DFT results

The (112̄0) facet of rhombohedral Ta₄Mo₃ in No. 160 (thickness t = 11.3 Å) was studied in HSE06, where its D(E) averaged from about 0.2 eV below to about 0.2 eV above E_F equals 0.678 states/eV per atom.

The (112̄0) facet of hexagonal TaFeB₄ in No. 191 (thickness t = 4.6 Å) was studied in r2SCAN (remark: doubtful: the cells may be in different spin or electronic states, so their differences needn't come from the stated change), where its D(E) averaged from about 0.2 eV below to about 0.2 eV above E_F equals 0.271 states/eV per atom.

Within r2SCAN+SOC, the (010) facet of orthorhombic MgPd₂ in No. 62 (thickness t = 8.2 Å) is found to have a D(E) averaged from about 0.2 eV below to about 0.2 eV above E_F of 0.284 states/eV per atom.

Within HSE06, the (110) facet of tetragonal Ti₅Rh₄Pt in No. 123 (thickness t = 6.1 Å) is found to have a D(E) averaged from about 0.2 eV below to about 0.2 eV above E_F of 0.467 states/eV per atom.

Within optB88-vdW, monoclinic Sr₆GeN₂ in No. 12 is found to have a D(E) averaged from about 0.2 eV below to about 0.2 eV above E_F of 0.554 states/eV per atom.

A (101̄0) thin film of AuGa (about 10 Å thick, with lead in place of the outermost gallium) was studied in r2SCAN (remark: doubtful), where its D(E) averaged from about 0.2 eV below to about 0.2 eV above E_F equals 0.388 states/eV per atom.

The (101̄0) facet of Ti₂ZnN MAX phase (thickness t = 10.3 Å) was studied in HSE06, where its D(E) averaged from about 0.2 eV below to about 0.2 eV above E_F equals 0.386 states/eV per atom.

tetragonal TaNbMo₂ in No. 123 was studied in LDA, where its D(E) averaged from about 0.2 eV below to about 0.2 eV above E_F equals 0.602 states/eV per atom and its average electron speed at the Fermi level equals 7.349 10⁵ m/s.

Within LDA, the (110) surface of MoNiB2 in P21/m (11.6 Å film) is found to have a D(E) averaged from about 0.2 eV below to about 0.2 eV above E_F of 0.446 states/eV per atom.

The (001) facet of orthorhombic Ti₂TaCo₃ in No. 74 (thickness t = 11.8 Å) was studied in r2SCAN, where its D(E) averaged from about 0.2 eV below to about 0.2 eV above E_F equals 0.942 states/eV per atom.

Within PBEsol, the (100) facet of orthorhombic CaAg₂Ga in No. 62 (thickness t = 11.6 Å) (remark: doubtful) is found to have a D(E) averaged from about 0.2 eV below to about 0.2 eV above E_F of 0.397 states/eV per atom.

The (11-20) surface of YNi4GaAl2 in R-3m (10.0 Å film) was studied in LDA, where its D(E) averaged from about 0.2 eV below to about 0.2 eV above E_F equals 0.586 states/eV per atom.

The (001) facet of B1 UAs (thickness t = 11.4 Å) was studied in r2SCAN, where its D(E) averaged from about 0.2 eV below to about 0.2 eV above E_F equals 1.639 states/eV per atom, its near-E_F spin polarization equals 79.26 % and its largest atomic spin magnetic moment equals 2.455 μB.

Within PBEsol, a (100) thin film of YIr₂P₂ (thickness ≈ 8 Å, indices referred to the ordered cell, Pt substituted for the outermost Ir) is found to have a D(E) averaged from about 0.2 eV below to about 0.2 eV above E_F of 0.598 states/eV per atom.

Within HSE06, tetragonal AgSn₅Sb₄ in No. 139 is found to have a D(E) averaged from about 0.2 eV below to about 0.2 eV above E_F of 0.462 states/eV per atom.

Within GAM, the (110) facet of tetragonal Ru₂Rh₂NiAl₅ in No. 99 (thickness t = 4.2 Å) is found to have a D(E) averaged from about 0.2 eV below to about 0.2 eV above E_F of 0.818 states/eV per atom.